Computed values

## H/Si(001)-(2×1), H-covered everywhere but the reaction site, reaction CH3* + H* → CH4(g) (recombinative desorption) at neighbouring atoms of two dimers in one row (Si-CH3 and Si-H), 2.36 nm² cell
r2SCAN+rVV10 results
remark: a state with two lone dangling bonds may have a lower, spin-polarized form
ΔZPE of reaction (to separated products): 0.00 eV